Computed values

We ran r²SCAN on TlBi4F13 in No. 82 and found that its effective mass of holes in the a–b plane is 26 mₑ and its hole effective mass along the c axis is 18 mₑ.
When La3Pt2Si3 in No. 63 is calculated with r²SCAN, the Fermi-level DOS including spin-orbit effects is 0.38 per eV per atom and the E_coh with spin-orbit coupling is 5.59 eV per atom.
We ran r²SCAN on Ba3Al2Ge2 in No. 12 and found that its optical reflectivity R at 450 nm is 43 %, its optical reflectivity R at 550 nm is 40 %, its optical reflectivity R at 633 nm is 40 % and its optical reflectivity R at 650 nm is 39 %.
We ran r2SCAN+rVV10 on KB5O6(OH)4·2H2O in No. 41 and found that its per-atom electron population of the occupied O(2p) states is 4.9 and its occupied O 2p band center relative to the valence band maximum is -2.77 eV.